First-principles data

crystal, case, functional, remark, average effective coordination number of Zn, average length of the bonds formed by zinc [Å], average Bader charge of Zn [e], Zn–Zn nearest-neighbour separation [Å], separation of the closest Zn–V_O pair [Å], average change in host bond vectors far from the dopant sites [Å]
a free-standing (100) film of 6 cation layers cut from β (C2/m) Ga2O3, "indexed on a 12.2 × 3.0 × 5.8 Å cell, 2×1 cell, bare, doped with 2 Zn for Ga and 1 O vacancy per 35 Å² cell, dopants in the second cation layer", r2SCAN+rVV10, not checked against measurements, 3.9, 1.948, 1.31, 2.98, 2.04, 0.00